Computed values

Within r2SCAN+rVV10, the reaction O-SiH2(NHtBu)* + H2O2 → O-SiH(NHtBu)(OH)* + H2O (oxidant's insertion; following O-H* + SiH2(NHtBu)2 → O-SiH2(NHtBu)* + tBuNH2; the grafted Si is bonded to one O of the surface) on hydroxylated α-cristobalite SiO$_2$(101) (single silanols, 4.9 OH/nm²) (1.63 nm² cell) (remark: charges from the smooth valence density) is found to have a Bader charge of the reacting Si atom at the transition state of 2.94 e.
Within r2SCAN+rVV10, the reaction Si-H* + InMe3 → Si-InMe2* + CH4 (ligand exchange on a hydrogen-ended surface) on 4H-SiC(0001), with one H on each top Si atom (0.98 nm² cell) (remark: on the hexagonally stacked one of this polytype's two terraces; charges from the smooth valence density) is found to have a Bader charge of the reacting Si atom at the transition state of 1.94 e, a Bader charge of the reacting H atom at the transition state of -0.06 e, a Bader charge of the reacting In atom at the transition state of 1.19 e and a Bader charge of the reacting C atom at the transition state of -0.37 e.